DFT results

Formula  Space group  Case  Theory  Remark  Result  expt.
RbKCd2As2  P-3m1  -  MACE-MPA-0 (machine-learned potential)  -  elastic constant C44 10.78 GPa; Poisson's ratio (Voigt–Reuss–Hill average) 0.267; polycrystalline longitudinal sound velocity 3.280 km s⁻¹; isotropic aggregate V_S 1.849 km s⁻¹; Debye temperature from elastic wave velocities 192.4 K  -
6H-SiC  -  point defect Te_Si (site 1 of 3), 1 in 24  HSE06  -  computed max. energy gap near E_F 2.189 eV; computed highest occupied to lowest unoccupied eigenvalue gap 0.000 eV; largest atomic spin magnetic moment 0.000 μB  undoped SiC (6H, P63mc): band gap = 3.03 eV (0 K, indirect)
GaBNP  P3m1  point defect Ga_i^{×}, 36-atom cell  SCAN+rVV10  -  computed highest occupied to lowest unoccupied eigenvalue gap 0.000 eV  -
GdH2O2Cl  P21/m  point defect La_Gd, 1 in 4  r2SCAN  -  total magnetization of the cell 21 μB; largest atomic spin magnetic moment 6.761 μB  -
AgAl8  I4/mmm  (100)-oriented surface, 12.8 Å film  HSE06  doubtful: it includes the strain energy of another functional's geometry  surface formation energy 1.08 J/m2  -
TaAl2C2  P63/mmc  point defect V_C^{×}, 40-atom cell, from the pure elements  PET-MAD-S 1.6 (machine-learned potential)  -  defect formation energy 0.52 eV  -
U2N2Te  I4/mmm  (101) surface, 11.0 Å film  PBEsol  -  vacuum work function 2.22 eV  -
Hf2ZrSe6  -  point defect V_Se^{×} (next to 2 Hf and 1 Zr) in a sheet, 27-atom cell  PBEsol  -  computed max. energy gap near E_F 0.822 eV; computed highest occupied to lowest unoccupied eigenvalue gap 0.000 eV  -
Tm  -  (001) slab, about 8 Å thick, with La for the outermost Tm  PBEsol  -  computed band-gap energy 0.00 eV  -
Fe2Pd8Ag  -  (100) slab, about 13 Å thick (on the ordered crystal's own axes), with Mn for the outermost Fe  r2SCAN  -  vacuum work function 4.25 eV  -
Sc6Bi2Se11S  Pm  -  r2SCANh  -  computed band-gap energy 2.09 eV  -
Mo2CrIr5  Amm2  point defect V_Cr^{×}, 32-atom cell  r2SCAN  -  average outward relaxation of the first-neighbor shell around the defect 0.003 Å; largest displacement magnitude among host-lattice atoms 0.082 Å  -
HfTi6Sn4  R-3m  -  PBEsol  without LO-TO splitting  maximum zone-center phonon frequency (no LO-TO splitting) 272 cm^-1  -
In5P2Sb3  Immm  -  r2SCAN  -  computed band-gap energy 0.00 eV  -
Ta2NbW5  I4/mmm  (100)-oriented surface, 4.5 Å film  PBEsol  -  mean density of states in a window of roughly ±0.2 eV centred on E_F 1.261 states/eV per atom  -
B2 CoFe  Pm-3m  point defect Sc_Co, 12.5% Sc  PBEsol+DMFT  -  maximum dynamically screened moment of a d shell in the paramagnetic state 2.250 μB; largest equal-time local magnetic moment of any d shell 2.574 μB  -
Lu2Cr2CSi2  Fmmm  -  r2SCAN+rVV10  -  mean density of states in a window of roughly ±0.4 eV centred on E_F 0.657 states/eV per atom  -
Sc3BC3  P4/mmm  -  LDA  doubtful: it includes the strain energy of another functional's geometry  E_form -0.57 eV/atom  -
Ta3AlB8  P6/mmm  point defect Nb_Ta (site 1 of 2), 1 in 12  MS0  -  mean density of states in a window of roughly ±0.4 eV centred on E_F 0.238 states/eV per atom  -
Al2BiSbO8  Cmmm  -  LDA  doubtful: the gap is so narrow that the bands may be inverted  orientationally averaged effective hole mass (harmonic average) 1.299 mₑ  -
YNiGa  Pnma  -  HISS  -  mean density of states in a window of roughly ±0.4 eV centred on E_F 0.474 states/eV per atom  -
ZrTaC2  P4/nmm  (100) surface, 9.6 Å film  HISS  -  computed band-gap energy 0.00 eV  -
Rh2In5  C2/m  (100)-oriented surface, 13.2 Å film  BEEF-vdW  -  vacuum work function 4.50 eV  -
Y8CoIn3  P63mc  point defect Y_i^{×}, 24-atom cell  LDA  -  computed highest occupied to lowest unoccupied eigenvalue gap 0.000 eV  -
Ga2S2Se  I41md  -  HSE06  -  unit cell dimension a 6.915 Å; unit-cell edge length c 10.54 Å; crystallographic density D_x 3.722 g/cm^3; mean nearest-neighbour distance 2.304 Å; average distance from Se to its 2 nearest neighbors 2.350 Å  -
MgB4  Pnma  As substituting for B (6-fold site), 1 in 32  HSE06  -  computed highest occupied to lowest unoccupied eigenvalue gap 0.000 eV  -
IrRh  R-3m  point defect V_Ir^{×}, 32-atom cell  r2SCAN  -  mean density of states in a window of roughly ±0.4 eV centred on E_F 1.104 states/eV per atom  -
Sr2ZnAl3  Cm  (010) surface, 11.7 Å film  PBEsol  -  mean density of states in a window of roughly ±0.2 eV centred on E_F 0.618 states/eV per atom  -
NiZn13  C2/m  (100)-oriented surface, 10.4 Å film  r2SCAN  -  mean density of states in a window of roughly ±0.2 eV centred on E_F 0.273 states/eV per atom  -
Zr4CN  I41md  (110)-oriented surface, 5.4 Å film  HSE06  doubtful: it includes the strain energy of another functional's geometry  surface formation energy 2.39 J/m2  -
ScGaAlInN4  Pm  -  PBEsol  -  mean electronic dielectric constant ε_∞ 6.284; mean long-wavelength refractive index 2.507  -
Hf4GaSnN2  P-6m2  -  HSE06  -  mean density of states in a window of roughly ±0.2 eV centred on E_F 0.320 states/eV per atom  -